1. BaSn<sub>2</sub> in #194: r²SCAN intensity reflection coefficient at 450 nm 51 %, intensity reflection coefficient at 550 nm 49 %, intensity reflection coefficient at 633 nm 48 %, intensity reflection coefficient at 650 nm 48 %
2. Ag6Ga in R-3: r²SCAN intensity reflection coefficient at 450 nm 66 %, intensity reflection coefficient at 550 nm 85 %, intensity reflection coefficient at 633 nm 88 %, intensity reflection coefficient at 650 nm 89 %
3. TiRh3Ge2 in P63/mmc: r²SCAN intensity reflection coefficient at 450 nm 59 %, intensity reflection coefficient at 550 nm 56 %, intensity reflection coefficient at 633 nm 54 %, intensity reflection coefficient at 650 nm 53 %
4. cubic double perovskite Sr<sub>2</sub>YIrO<sub>6</sub>: r²SCAN intensity reflection coefficient at 450 nm 23 %, intensity reflection coefficient at 550 nm 16 %, intensity reflection coefficient at 633 nm 13 %, intensity reflection coefficient at 650 nm 12 %
5. Ti<sub>2</sub>NbRh<sub>2</sub>Al<sub>5</sub> in #127: r²SCAN intensity reflection coefficient at 450 nm 49 %, intensity reflection coefficient at 550 nm 55 %, intensity reflection coefficient at 633 nm 56 %, intensity reflection coefficient at 650 nm 56 %
6. SrCa<sub>2</sub>YSe<sub>4</sub> in #10: r²SCAN+rVV10 intensity reflection coefficient at 450 nm 14 %, intensity reflection coefficient at 550 nm 9 %, intensity reflection coefficient at 633 nm 7 %, intensity reflection coefficient at 650 nm 7 %
7. PrPdP in #194: r²SCAN intensity reflection coefficient at 450 nm 34 %, intensity reflection coefficient at 550 nm 45 %, intensity reflection coefficient at 633 nm 48 %, intensity reflection coefficient at 650 nm 49 %
8. LaMgAu2Ga in I-4m2, #119: r²SCAN intensity reflection coefficient at 450 nm 47 %, intensity reflection coefficient at 550 nm 54 %, intensity reflection coefficient at 633 nm 62 %, intensity reflection coefficient at 650 nm 62 %
9. BaZnSi in P63/mmc: r²SCAN intensity reflection coefficient at 450 nm 33 %, intensity reflection coefficient at 550 nm 32 %, intensity reflection coefficient at 633 nm 40 %, intensity reflection coefficient at 650 nm 41 %
10. Sr3Ge5 in Cmcm: r²SCAN intensity reflection coefficient at 450 nm 48 %, intensity reflection coefficient at 550 nm 44 %, intensity reflection coefficient at 633 nm 40 %, intensity reflection coefficient at 650 nm 40 %
11. LaFeCoP<sub>2</sub> in #119: r²SCAN intensity reflection coefficient at 450 nm 45 %, intensity reflection coefficient at 550 nm 51 %, intensity reflection coefficient at 633 nm 50 %, intensity reflection coefficient at 650 nm 51 %
12. SrYb<sub>2</sub>(PO<sub>4</sub>)<sub>2</sub>·2H<sub>2</sub>O in #12: r²SCAN intensity reflection coefficient at 450 nm 7 %, intensity reflection coefficient at 550 nm 6 %, intensity reflection coefficient at 633 nm 9 %, intensity reflection coefficient at 650 nm 9 %
13. La<sub>3</sub>Ag<sub>9</sub>Zn<sub>2</sub> in #71: r²SCAN intensity reflection coefficient at 450 nm 58 %, intensity reflection coefficient at 550 nm 65 %, intensity reflection coefficient at 633 nm 66 %, intensity reflection coefficient at 650 nm 67 %
14. PrNiZn in #189: r²SCAN intensity reflection coefficient at 450 nm 57 %, intensity reflection coefficient at 550 nm 60 %, intensity reflection coefficient at 633 nm 53 %, intensity reflection coefficient at 650 nm 53 %
15. Ru<sub>3</sub>Rh in #25: r²SCAN intensity reflection coefficient at 450 nm 73 %, intensity reflection coefficient at 550 nm 74 %, intensity reflection coefficient at 633 nm 71 %, intensity reflection coefficient at 650 nm 70 %
16. Ti<sub>3</sub>Co<sub>2</sub>Ga in #123: r²SCAN intensity reflection coefficient at 450 nm 51 %, intensity reflection coefficient at 550 nm 51 %, intensity reflection coefficient at 633 nm 50 %, intensity reflection coefficient at 650 nm 50 %
17. Ba2LaPd4Sn3 in P-4m2: r²SCAN intensity reflection coefficient at 450 nm 37 %, intensity reflection coefficient at 550 nm 46 %, intensity reflection coefficient at 633 nm 48 %, intensity reflection coefficient at 650 nm 48 %
18. CaLaNi<sub>4</sub>Si<sub>2</sub> in #187: r²SCAN intensity reflection coefficient at 450 nm 43 %, intensity reflection coefficient at 550 nm 48 %, intensity reflection coefficient at 633 nm 50 %, intensity reflection coefficient at 650 nm 52 %
19. Ni<sub>5</sub>Pt<sub>3</sub> in #123: r²SCAN intensity reflection coefficient at 450 nm 64 %, intensity reflection coefficient at 550 nm 68 %, intensity reflection coefficient at 633 nm 71 %, intensity reflection coefficient at 650 nm 72 %
20. Ca<sub>5</sub>Pd<sub>6</sub>Sn in #71: r²SCAN intensity reflection coefficient at 450 nm 46 %, intensity reflection coefficient at 550 nm 58 %, intensity reflection coefficient at 633 nm 65 %, intensity reflection coefficient at 650 nm 66 %
21. TaW<sub>2</sub>Mo<sub>5</sub> in #139: r²SCAN intensity reflection coefficient at 450 nm 59 %, intensity reflection coefficient at 550 nm 56 %, intensity reflection coefficient at 633 nm 59 %, intensity reflection coefficient at 650 nm 60 %
22. ordered YTe<sub>0.5</sub>S<sub>0.5</sub> in #160: r²SCAN+rVV10 intensity reflection coefficient at 450 nm 22 %, intensity reflection coefficient at 550 nm 44 %, intensity reflection coefficient at 633 nm 51 %, intensity reflection coefficient at 650 nm 50 %
23. YCoRuGa<sub>2</sub> in #119: r²SCAN intensity reflection coefficient at 450 nm 44 %, intensity reflection coefficient at 550 nm 53 %, intensity reflection coefficient at 633 nm 54 %, intensity reflection coefficient at 650 nm 54 %
24. InSb2Se in P21/m: r²SCAN+rVV10 intensity reflection coefficient at 450 nm 58 %, intensity reflection coefficient at 550 nm 54 %, intensity reflection coefficient at 633 nm 53 %, intensity reflection coefficient at 650 nm 53 %